Simulation summary

| formula | space group | system | functional | remark | result |
|---|---|---|---|---|---|
| MgPd2Au5 | Pbam | - | DFT-HSE06 | - | D(E) averaged from about 0.4 eV below to about 0.4 eV above E_F 0.216 states/eV per atom |
| Nb4MoCN4 | P3m1 | neutral Nb_Mo center, 40-atom host supercell | DFT-PBEsol | - | D(E) averaged from about 0.4 eV below to about 0.4 eV above E_F 0.206 states/eV per atom |
| Cu2VS4 | - | As_S center in a sheet, 1 in every 16 substituted | BEEF-vdW | - | D(E) averaged from about 0.4 eV below to about 0.4 eV above E_F 0.376 states/eV per atom |
| Hf3Cu4Si2 | P-62m | Ag_Cu center (12-fold site), 1 in every 12 substituted | DFT-HSE06 | - | D(E) averaged from about 0.4 eV below to about 0.4 eV above E_F 0.262 states/eV per atom |
| MgRhPdZn | F-43m | Cd substituting for Mg, 1 in 8 | r²SCAN+SOC | - | D(E) averaged from about 0.4 eV below to about 0.4 eV above E_F 0.287 states/eV per atom |
| SrYGa4 | I-4m2 | La_Sr center, 1 in every 5 substituted | DFT-HSE06 | - | D(E) averaged from about 0.4 eV below to about 0.4 eV above E_F 0.443 states/eV per atom |
| In2PSb | P-3m1 | - | DFT-PBEsol | - | D(E) averaged from about 0.4 eV below to about 0.4 eV above E_F 0.430 states/eV per atom |
| L12 PtNi3 | - | Mn_Ni center, 1 in every 24 substituted | DFT-PBEsol | - | D(E) averaged from about 0.4 eV below to about 0.4 eV above E_F 1.510 states/eV per atom; spin polarization ratio near the Fermi energy -40.61 %; net μ_spin per cell 20.24 μB; largest local spin magnetic moment μ_spin 3.107 μB |
| Hf4Co7Ge6 | Im-3m | Cd substituting for Ge, 16.7% Cd | optB86b-vdW | - | D(E) averaged from about 0.4 eV below to about 0.4 eV above E_F 0.581 states/eV per atom |
| Ca6RhPt | Amm2 | neutral Ca interstitial, 24-atom cell | DFT-r2SCAN | - | D(E) averaged from about 0.4 eV below to about 0.4 eV above E_F 0.607 states/eV per atom |
| AuCu5Sn4 | P1 | - | DFT-PBEsol | - | D(E) averaged from about 0.4 eV below to about 0.4 eV above E_F 0.318 states/eV per atom |
| HfNb2Mo3N6 | P312 | Ta_Nb center (site 2 of 2), 1 in every 6 substituted | WC | - | D(E) averaged from about 0.4 eV below to about 0.4 eV above E_F 0.377 states/eV per atom |
| MgNi | P6_3/mmc | - | MGGAC | - | D(E) averaged from about 0.4 eV below to about 0.4 eV above E_F 0.691 states/eV per atom |
| GeSi4C2 | Cm | neutral V_Si center (site 4 of 8), 42-atom host supercell | optB88-vdW | - | D(E) averaged from about 0.4 eV below to about 0.4 eV above E_F 0.167 states/eV per atom |
| RhCo2Al4 | R-3m | neutral Al interstitial, 28-atom cell | HISS | - | D(E) averaged from about 0.4 eV below to about 0.4 eV above E_F 0.209 states/eV per atom |
| HfRh2Ga | I4/mmm | Pt_Rh center, 1 in every 16 substituted | BEEF-vdW | - | D(E) averaged from about 0.4 eV below to about 0.4 eV above E_F 0.322 states/eV per atom |
| Ti6MoCu | I4/mmm | - | DFT-PBEsol | - | D(E) averaged from about 0.4 eV below to about 0.4 eV above E_F 1.241 states/eV per atom |
| SnGe | Cm | Bi_Ge center (site 4 of 4), 1 in every 16 substituted | DFT-PBEsol | - | D(E) averaged from about 0.4 eV below to about 0.4 eV above E_F 0.235 states/eV per atom |
| Ba2IrO4 | I4/mmm | - | DFT (LDA) | - | D(E) averaged from about 0.4 eV below to about 0.4 eV above E_F 0.496 states/eV per atom |
| Mo2RhPt | P4/mmm | neutral B_i center, 32-atom host supercell | HISS | - | D(E) averaged from about 0.4 eV below to about 0.4 eV above E_F 0.458 states/eV per atom |
| Ca3Sc3ZnS8 | R-3m | P substituting for S (6-fold site), 1 in 16 | r²SCAN+SOC | - | D(E) averaged from about 0.4 eV below to about 0.4 eV above E_F 0.167 states/eV per atom |
| SnGe6Si | Cm | - | DFT-HSE06 | - | D(E) averaged from about 0.4 eV below to about 0.4 eV above E_F 0.024 states/eV per atom |
| TaNbCN | P3m1 | neutral C vacancy (site 3 of 3), 48-atom cell | DFT-PBEsol | - | D(E) averaged from about 0.4 eV below to about 0.4 eV above E_F 0.380 states/eV per atom |
| BaZn3Ga4 | P4/mmm | - | DFT-r2SCAN | doubtful | D(E) averaged from about 0.4 eV below to about 0.4 eV above E_F 0.352 states/eV per atom |
| CaPd4In2Sn | R-3m | neutral Ca_In center, 32-atom host supercell | DFT-PBEsol | - | D(E) averaged from about 0.4 eV below to about 0.4 eV above E_F 0.343 states/eV per atom |
| Sc3CAs | Cmcm | - | DFT-HSE06 | - | D(E) averaged from about 0.4 eV below to about 0.4 eV above E_F 0.470 states/eV per atom |
| NiAs-type AlAs | - | - | TASK | - | D(E) averaged from about 0.4 eV below to about 0.4 eV above E_F 0.098 states/eV per atom |
| TiNb | I4/mmm | - | MS-PBEl | - | D(E) averaged from about 0.4 eV below to about 0.4 eV above E_F 1.638 states/eV per atom |
| ScPt2Zn | I-4m2 | neutral Sc_Pt center (site 2 of 2), 36-atom host supercell | DFT-HSE06 | - | D(E) averaged from about 0.4 eV below to about 0.4 eV above E_F 0.259 states/eV per atom |
| V2RhC | P6_3/mmc | neutral Vac_Rh center, 32-atom host supercell | r²SCAN+SOC | - | D(E) averaged from about 0.4 eV below to about 0.4 eV above E_F 0.741 states/eV per atom |
| HfMnIr2Co2Al2 | P-4m2 | - | AM05 | - | D(E) averaged from about 0.4 eV below to about 0.4 eV above E_F 0.334 states/eV per atom; spin polarization ratio near the Fermi energy 37.71 %; largest local spin magnetic moment μ_spin 3.131 μB |
| TiMo3Se2Te6 | P3m1 | neutral V_Mo center (site 3 of 3), 36-atom host supercell | r²SCAN+rVV10 | - | D(E) averaged from about 0.4 eV below to about 0.4 eV above E_F 0.436 states/eV per atom |